Computed values

Task: estimate the DFT-PBEsol result for LiMn2O3 (C2/c) (remark: not the ground state).
Answer: atomic volume 9.3 Å3/atom

Q: What does DFT-r2SCAN give for Ta2Nb3N5 (R-3m) (under 20 GPa)?
A: The atomic volume is 10.2 Å3/atom.